Calculated properties

Q: What does DD-RSH-CAM give for a Ta dopant on a Mg site in MgZn3Se4 (P-43m, cubic) (an ordered alloy) (remark: spin-orbit coupling matters here, and is left out; less sure for a partly filled d or f shell)?
A: The transition level ε(3+/2+) measured from the VBM is 0.79 eV, the transition level ε(3+/2+) measured down from the CBM is 2.59 eV, the transition level ε(2+/+) measured from the VBM is 1.30 eV, the transition level ε(2+/+) measured down from the CBM is 2.07 eV, the transition level ε(+/0) measured from the VBM is 3.03 eV and the transition level ε(+/0) measured down from the CBM is 0.34 eV.

Q: What does DD-PBE0 on HSE06 geometries give for the complex formed by a Nb dopant on a Zr site and an O monovacancy in baddeleyite (ZrO2) (charge -2, spin 1/2, on the O site with 4 Zr at a mean 2.21 Å, about C1 symmetry, nucleus: Zr with 6 O at 2.02 to 2.35 Å, 3.13 Å from the atom with the most spin) (remark: hardly checked against measurements for such a metal; the isotropic part lacks core polarization)?
A: The axial hyperfine parameter b of ⁹¹Zr (defined by A∥ = a + 2b) is -0.98 MHz.

Task: estimate the r2SCAN meta-GGA result for the N_O substitutional defect near the SiO2/Al0.25Ga0.75N interface, polar-face model (2.5 Å into the amorphous SiO2 from interface 2, the N face, (000-1), of Al0.25Ga0.75N against SiO2, at a site bonded to 2 Si) (remark: one site in one model; shallow levels aren't counted; includes a wider rearrangement of the stack).
Answer: most stable defect charge state with the Fermi energy at the valence-band maximum of Al0.25Ga0.75N 2 e and stable charge q at the Al0.25Ga0.75N conduction-band edge Fermi level position -1 e

Q: What does DFT-LDA give for ZrO2 (polar orthorhombic, No. 29) doped with V on 3.12% of cation sites and N on 1.56% of anion sites (stress-free, one quasi-random Zr31VO63N cell, uniform polarization reversal with the polar and spacer layers swapping roles) (remark: not checked against measurements)?
A: The ferroelectric switching barrier is 35.0 meV per formula unit, the energy difference between the reversed and initial states at fixed dopant positions is 8.0 meV per formula unit and the P_s = ΔP/2 along the c axis is 53.8 μC cm⁻².

Task: estimate the DFT (PBEsol) result for Σ3 (111)[1-10] symmetric tilt grain boundary of CsCl-structured NiAl with substitutional Co on Ni sites (1.76 solute atoms per nm²) (remark: not checked against measurements).
Answer: ΔE_seg, most stable site, referenced to the like site in bulk NiAl (negative for binding) -0.04 eV

Q: What does r2SCAN meta-GGA give for La migration by the vacancy mechanism in Ti2CN (I41/amd) (an ordered alloy, on Ti's site, paired with a vacancy of Ti) (remark: not checked against measurements)?
A: The vacancy–solute binding energy, positive for attraction is 0.63 eV.

Q: What does rev-vdW-DF2//r2SCAN+rVV10 give for InMe3 adsorbed on fluorinated anatase TiO2(001), with 4.7 terminal F per nm² (coverage 0.78 per nm², intact) (remark: not checked against measurements; the real surface's reconstruction is left out; a bond of the surface opens)?
A: The E_slab+ads − E_slab − E_ads,free is -0.85 eV.

Task: estimate the rev-vdW-DF2 result for MoSSe bilayer at 50% of the way from AbA BcB to AbA CaC stacking, upper layer S-Mo-Se and lower layer Se-Mo-S (bottom to top) (under a vertical pressure of 4 GPa, sites lettered from the bottom, anions in capitals) (remark: not checked against measurements; sensitive to the choice of valence shells).
Answer: relative enthalpy ΔH with respect to AbA BcB stacking 41.46 meV per unit cell and vertical separation between the closest atomic planes of neighboring layers 2.759 angstrom

Task: estimate the HSE06 hybrid DFT result for a Ti dopant on an Al site in InAl3As4 (P-43m, cubic) (an ordered alloy, with the pure elements as reservoirs) (remark: a hybrid suits this metal reservoir poorly; not checked against measurements).
Answer: defect formation energy with E_F halfway between the VBM and CBM 0.45 eV, energetically most favorable charge state, Fermi level halfway between VBM and CBM 0.00 e, defect formation energy ΔH_D,q (q = +1, E_F = E_V) -0.06 eV, defect formation energy ΔH_D,q (q = 0, E_F = E_V) 0.45 eV and defect formation energy ΔH_D,q (q = -1, E_F = E_V) 2.04 eV

Task: estimate the ωB97X-D3(BJ) result for the transition state of the gas-phase reaction MoO2(acac)2 + C6H5OH → MoO(OC6H5)(acac)2(OH) (singlet path; second reactant: a molecular model of a phenolic hydroxyl; surface modeled: an oxidised carbon mask, or a resist; acac: acetylacetonate).
Answer: modulus of the imaginary frequency ω‡ 1244 cm⁻¹ and sum of Hirshfeld atomic charges Σq over the fragment from reactant 1 0.09 e

Task: estimate the HSE06 on r2SCAN+rVV10 geometries result for polar Pca2₁ Hf0.75Zr0.25O2 containing Ga on 6.25% of cation sites together with compensating O-site vacancies on 1.56% of O sites (stress-free, one quasi-random Hf23Zr7Ga2O63 cell, uniform polarization reversal through the tetragonal structure) (remark: the tetragonal structure is distorted).
Answer: calculated electronic band gap (at the transition state) 5.3 eV

Task: estimate the DFT (PBEsol) result for Ga/Lu co-doped rocksalt AlN with 4.17% Ga and 4.17% Lu on the cation sites (stress-free, one quasi-random Al44Ga2Lu2N48 cell) (remark: the same calculation in HSE06 missed its lab check).
Answer: calculated electronic band gap (counting any defect levels) 3.7 eV

Task: estimate the DFT (PBEsol) result for the band of the symmetric Si-C stretch of CH3 bonded to Si (mixed with the Al-O stretch of O bonded to Al and Si; one mode per cell) at the reacting site after the step O-H* + SiMe3(NMe2) → O-SiMe3* + HNMe2 on amorphous Al2O3 surface model (OH coverage = 7.2 nm⁻²) (1.1 nm² cell) (remark: one small patch, and a learned potential made the glass; the product may have lower forms).
Answer: mean bond length ⟨r⟩ of the stretching bonds 1.877 angstrom

Q: What does ωB97X-D3(BJ) give for the gas-phase abstraction Co(tmeda)Cl2 + Cl → Co(CH3N(CH2)CH2CH2N(CH3)CH3)Cl2 + HCl (tmeda: tetramethylethylenediamine)?
A: The r(C–H) of the reacting bond in the first reactant is 1.10 angstrom, the Mayer bond order (MBO) of the reactive C–H bond in the first reactant is 0.95, the q_Hirshfeld(Co) in the first reactant is 0.26 e and the reaction-centre C charge in the first reactant by Hirshfeld partitioning is -0.06 e.

Q: What does CCSD(T)//ωB97X-D3(BJ) give for the gas-phase ion-pair formation e⁻ + MgH(NEt2) → MgH⁻ + NEt2⁺ (rearranged) + e⁻ (remark: not checked against measurements)?
A: The thermochemical threshold at 0 K is 7.42 eV.

Q: What does RPBE-D3//r2SCAN+rVV10 give for SiH2I2 adsorbed on the clean AlN(10-10) surface (coverage 1.08 per nm², reacted: split into SiH2I (on Al and N) and I (on Al), 1 I-Si bond opened) (remark: not checked against measurements; other products may be lower)?
A: The E_ads for reactive adsorption from the gas phase (negative if exothermic) is -3.72 eV.

Q: What does HSE06 ΔSCF on r2SCAN geometries give for the complex formed by a Na dopant on a Sn site and an Y dopant on a Sn site in alpha-SnO (charge 0, atom: Y with 4 O at 2.16 to 2.24 Å, part of the defect) (remark: such values missed their lab check, which had only other elements)?
A: The Y 3d core-level shift with respect to Y_Sn in the +1 charge state is -0.37 eV.

Q: What does HSE06 hybrid DFT give for a vanadium dopant on a Hf site in zircon-type HfSiO4 (charge -2, spin 3/2, about C2v symmetry, nucleus: Si with 4 O at 1.61 to 1.63 Å, 2.73 Å from the atom with the most spin) (remark: the isotropic part lacks core polarization)?
A: The A_iso(²⁹Si) is -1.59 MHz and the A_dip(²⁹Si) (A∥ = A_iso + 2A_dip) is -0.69 MHz.

Task: estimate the HISS result for the F_N substitutional defect near the Al2O3/GaN(0001) interface (6.2 Å into the GaN from interface 1, the Ga face, (0001), of GaN against Al2O3) (remark: one site in one model; the same calculation in HSE06 missed its lab check).
Answer: (+2/0) charge transition level above the VBM of GaN 3.08 eV

Task: estimate the r2SCAN meta-GGA result for a Zn atom (bonded to 4 O; 3.02 Å from the defect) at an O vacancy holding one H (charge -1; as H on metal; the missing O was bonded to 2 Ga and 1 Zn; nearest metals Ga at 1.4 Å, Ga at 2.0 Å, Zn at 2.0 Å, Ga at 3.3 Å and Ga at 3.5 Å) in amorphous gallium zinc oxide with an atomic Ga:Zn ratio of 1:1 (remark: such values missed their lab check; a learned potential made the glass; metals trap two of the electrons; includes a lasting rearrangement of the glass).
Answer: C_Q(⁶⁷Zn) -10.9 MHz and electric field gradient asymmetry parameter 0.63

Q: What does harmonic transition-state theory on optB88-vdW//rev-vdW-DF2 give for the reaction Ni(CH3NC(CH3)NCH2)* → Ni* + CH3NC(CH3)NCH2* on Al-terminated Ni2Al3(10-11) (remark: the same calculation in rev-vdW-DF2 missed its lab check on barriers; the saddle has no imaginary mode on a rigid slab; a lower minimum than the products' lies just after the saddle)?
A: The base-10 logarithm of the per-site reverse rate constant in s⁻¹ at 300 °C and unit coverages is 4.7.

Q: What does r2SCAN meta-GGA give for La on Bi's site in Aurivillius-phase SrBi2Ta2O9 (Cmc21)?
A: The lanthanum Bader net charge at a total defect charge of +4 is 2.22 e, the lanthanum Bader net charge at a total defect charge of +2 is 2.24 e and the lanthanum Bader net charge at a total defect charge of 0 is 2.22 e.

Task: estimate the r2SCAN+rVV10 result for a top Hf atom (originally bonded to 6 F; already out on the surface, 6.3 Å from its lattice site) carrying 4 hfac (the surface has 4 F fewer) on fluorinated m-HfO2(-111) with 18.3 F/nm² (in a rebuilt form of the surface, 1.31 nm² cell) (remark: crowded by its periodic images; the surface has many rebuilt forms, and lower ones may exist; the surface is metastable, as it has a lower form).
Answer: Bader atomic charge of Hf 2.85 e, net Bader charge of all ligands -2.78 e, outward displacement of the Hf atom 1.01 angstrom, minimum Hf-surface bond length 2.10 angstrom and number of remaining Hf–surface bonds 1

Task: estimate the PBE0-D3(BJ)/SMD//B3LYP-D4 result for the H2F3⁻ pathway for Si–O cleavage of the SiO_xN_y model cluster Si(NH2)2(OH)-OSiH3 in water (3 further explicit waters, etchant at 1 mol/L, an alternative to the lowest path found, associative path) (remark: this method missed its lab check).
Answer: Gibbs free energy barrier at 25 °C (largest rise from the reactants or any preceding minimum) 96.5 kJ/mol